Simulation summary

## La₂RhZn₂ (C2/m, #12)
DFT-r2SCAN results
reflectance at a wavelength of 450 nm: 50 %
reflectance at a wavelength of 550 nm: 49 %
reflectance at a wavelength of 633 nm: 59 %
reflectance at a wavelength of 650 nm: 60 %